Simulation summary

* TiMnSi4 in F222, double counting: fixed, bands: pbesol, kelvin: 600: PBEsol+DMFT at 600 K with a fixed double counting, paramagnetic charge gap of the paramagnetic DMFT solution 0.0 eV, DMFT quasiparticle mass enhancement m*/mb 1.67, DMFT-calculated electronic heat capacity coefficient per f.u. 23.3 mJ/(mol K²), DMFT local moment m_loc on long timescales 0.70 Bohr magnetons, instantaneous local moment (DFT+DMFT) 2 Bohr magnetons
* B2Fe4MnSi in I4/mcm, no. 140, j: 0.6, double counting: fixed, bands: r2scan, kelvin: 600: r2SCAN+DMFT at 600 K with J = 0.6 eV and a fixed double counting, paramagnetic charge gap of the paramagnetic DMFT solution 0.0 eV, largest long-time local moment (z component, paramagnetic DMFT) 0.90 Bohr magnetons, maximum DMFT instantaneous local moment √⟨m_z²⟩ 2.02 Bohr magnetons